Within LAK, CaAuIn2 (Cmcm, orthorhombic) (r2SCAN structure, axes a < c < b) is found to have an average carrier speed at the Fermi level of 8.81 ×10⁵ m/s.